Computed values

Calculations on Mo(c-C(CHCH3)CHCHCHCHCH)* → Mo* + c-C(CHCH3)CHCHCHCHCH* on Mo(321) with harmonic transition-state theory on RPBE//rev-vdW-DF2 (remark: no saddle, as the path falls straight to the products) yield a log10(kf/s⁻¹) at 200 °C of 8.4, a log10(kf/s⁻¹) at 300 °C of 9.2, a log10(kf/s⁻¹) at 400 °C of 9.7 and a log10(k_rev/s⁻¹) at 300 °C, per site at unit coverages of 8.7.

Calculations on the NH3* + F* → NH2* + HF* step on the (110) surface of RhAl with mixed Al/Rh termination with harmonic transition-state theory on r2SCAN+rVV10//rev-vdW-DF2 (remark: the same calculation in rev-vdW-DF2 missed its lab check on barriers; a lower minimum lies just before the saddle) yield a log₁₀(k1/s⁻¹), forward step, per site with θ = 1 for each adsorbed reactant, T = 200 °C of 0.4, a log₁₀(k1/s⁻¹), forward step, per site with θ = 1 for each adsorbed reactant, T = 300 °C of 2.3 and a log₁₀(k1/s⁻¹), forward step, per site with θ = 1 for each adsorbed reactant, T = 400 °C of 3.6.

Calculations on the reaction Mo(HBr)(NH)* → Mo(NH)* + HBr* on Mo/N-terminated β-Mo2N(001) with harmonic transition-state theory on RPBE//rev-vdW-DF2 yield a log10(kf/s⁻¹) at 200 °C of 8.1, a log10(kf/s⁻¹) at 300 °C of 8.9 and a log10(kf/s⁻¹) at 400 °C of 9.4.

With harmonic transition-state theory on rev-vdW-DF2, we obtain for the surface step cyclo[C(CH2CH3)(SiI2)CHCHCHCH]* → cyclo[C(CH2CH3)(SiI)CHCHCHCH]* + I* on the Ni-terminated δ-Ni2Si(100) surface, axes b < a < c (remark: this method missed its lab check on barriers) a log10(kf/s⁻¹) at 200 °C of 10.3, a log10(kf/s⁻¹) at 300 °C of 10.6, a log10(kf/s⁻¹) at 400 °C of 10.9 and a log10(k_rev/s⁻¹) at 300 °C, per site at unit coverages of 5.0.

Calculations on the reaction star-C4* → CCC* + C* on Si-terminated Mo3Si(110) (star-C4: three bare carbon atoms around a fourth) with harmonic transition-state theory on rev-vdW-DF2 (remark: this method missed its lab check on barriers; the surface itself rearranges) yield a log10(kf/s⁻¹) at 200 °C of 10.3, a log10(kf/s⁻¹) at 300 °C of 10.8, a log10(kf/s⁻¹) at 400 °C of 11.2 and a log10(k_rev/s⁻¹) at 300 °C, per site at unit coverages of 7.4.

Calculations on the reaction AlHF2* → AlF2* + H* on Ir(111) with harmonic transition-state theory on r2SCAN+rVV10//rev-vdW-DF2 (remark: the same calculation in rev-vdW-DF2 missed its lab check on barriers; a bond is so stretched that an adsorbate may be little more than its pieces; no saddle was found on the path) yield a log10(kf/s⁻¹) at 200 °C of 11.5, a log10(kf/s⁻¹) at 300 °C of 11.9 and a log10(kf/s⁻¹) at 400 °C of 12.2.

Calculations on F–H bond scission in adsorbed HF to give adatoms on oxygen-precovered Ru(0001) (9.8 O atoms/nm²) (cell cross-section 1.02 nm^2) with harmonic transition-state theory on RPBE//rev-vdW-DF2 yield a log10(kf/s⁻¹) at 200 °C of 3.2, a log10(kf/s⁻¹) at 300 °C of 4.9, a log10(kf/s⁻¹) at 400 °C of 6.1, a log10(k_rev/s⁻¹) at 300 °C, per site at unit coverages of 6.9 and a base-10 logarithm of the reaction probability per incident gas molecule at 300 °C, if not blocked by the layer of -10.8.

With harmonic transition-state theory on RPBE//rev-vdW-DF2, we obtain for the reaction Ti(N(CH3)2)2(NH)* → Ti(HN(CH3)2)(N(CH3)2)N* on N/Ti-terminated TiN(100) a log10(kf/s⁻¹) at 200 °C of -1.9, a log10(kf/s⁻¹) at 300 °C of 0.7, a log10(kf/s⁻¹) at 400 °C of 2.6 and a log10 of the reverse rate constant in s⁻¹ at 300 °C of 7.5.

Calculations on the dissociation of adsorbed BH3 into adsorbed BH2 and H on W(110) with harmonic transition-state theory on rev-vdW-DF2 (remark: this method missed its lab check on barriers) yield a log10(kf/s⁻¹) at 200 °C of 10.0, a log10(kf/s⁻¹) at 300 °C of 10.7, a log10(kf/s⁻¹) at 400 °C of 11.2, a log10(k_rev/s⁻¹) at 300 °C, per site at unit coverages of 7.6 and a log10 of the reaction probability per gas-surface collision at 300 °C of 0.0.

Calculations on the reaction TiCpCl2* + AlH(CH3)2Cl* → TiHCpCl2* + Al(CH3)2Cl* on Al-terminated Al3Ti(110) with harmonic transition-state theory on rev-vdW-DF2 (remark: this method missed its lab check on barriers; a much lower path may exist) yield a log₁₀(k1/s⁻¹), forward step, per site with θ = 1 for each adsorbed reactant, T = 200 °C of 0.7, a log₁₀(k1/s⁻¹), forward step, per site with θ = 1 for each adsorbed reactant, T = 300 °C of 2.9 and a log₁₀(k1/s⁻¹), forward step, per site with θ = 1 for each adsorbed reactant, T = 400 °C of 4.4.

With harmonic transition-state theory on optB88-vdW//rev-vdW-DF2, we obtain for the reaction SiH* → H* + Si* on Ru/Si-terminated CsCl-type RuSi(110) (remark: the same calculation in rev-vdW-DF2 missed its lab check on barriers) a log10(kf/s⁻¹) at 200 °C of 9.2, a log10(kf/s⁻¹) at 300 °C of 9.9, a log10(kf/s⁻¹) at 400 °C of 10.5 and a log10(k_rev/s⁻¹) at 300 °C, per site at unit coverages of 11.0.

With harmonic transition-state theory on RPBE//rev-vdW-DF2, we obtain for SiCl3CH3* → CH3* + SiCl3* on Ni(111) (remark: the path may rise further; only an estimate, as no saddle converged; further bonds break past the saddle; the reactant is unbound in this method, so this means little) a log10(kf/s⁻¹) at 200 °C of 3.3, a log10(kf/s⁻¹) at 300 °C of 4.8 and a log10(kf/s⁻¹) at 400 °C of 5.8.

Calculations on dissociation of cyclo[CH2CH2CH2CH2CH2CH2CH2CH]* into cyclo[CH2CH2CH2CH2CH2CH2CHCH]* and H* on the Al-terminated (001) slab of θ-CuAl2 with harmonic transition-state theory on RPBE//rev-vdW-DF2 yield a log10(kf/s⁻¹) at 200 °C of 2.1, a log10(kf/s⁻¹) at 300 °C of 4.0, a log10(kf/s⁻¹) at 400 °C of 5.4 and a log10(k_rev/s⁻¹) at 300 °C, per site at unit coverages of 5.3.

With harmonic transition-state theory on rev-vdW-DF2, we obtain for the reaction H2O* → OH* + H* on Si-terminated MnP-type RhSi(011) (axes b < a < c) (remark: this method missed its lab check on barriers) a log10(kf/s⁻¹) at 200 °C of 10.6, a log10(kf/s⁻¹) at 300 °C of 10.9, a log10(kf/s⁻¹) at 400 °C of 11.1, a log10(k_rev/s⁻¹) at 300 °C, per site at unit coverages of 3.0 and a log10 of the reaction probability per gas-surface collision at 300 °C of -0.1.

With harmonic transition-state theory on RPBE//rev-vdW-DF2, we obtain for loss of one H atom from adsorbed PH2 to the surface, forming PH* and H*, on Si-terminated CoSi2(111) (remark: the barrier may be too low, as DFT didn't follow the whole path) a log10(kf/s⁻¹) at 200 °C of 8.4, a log10(kf/s⁻¹) at 300 °C of 9.2, a log10(kf/s⁻¹) at 400 °C of 9.8 and a log10(k_rev/s⁻¹) at 300 °C, per site at unit coverages of 6.9.

Calculations on the reaction Ir(acac)2* + H* → Ir(acac)* + Hacac* on Si-terminated IrSi(011) (axes b < a < c) (Hacac: acetylacetone (enol), acac: acetylacetonate) with harmonic transition-state theory on r2SCAN+rVV10//rev-vdW-DF2 (remark: the same calculation in rev-vdW-DF2 missed its lab check on barriers; a much lower path may exist; only an estimate, as no saddle converged) yield a log₁₀(k1/s⁻¹), forward step, per site with θ = 1 for each adsorbed reactant, T = 200 °C of -11.4, a log₁₀(k1/s⁻¹), forward step, per site with θ = 1 for each adsorbed reactant, T = 300 °C of -7.4, a log₁₀(k1/s⁻¹), forward step, per site with θ = 1 for each adsorbed reactant, T = 400 °C of -4.5 and a log10(k_rev/s⁻¹) at 300 °C, per site at unit coverages of -4.4.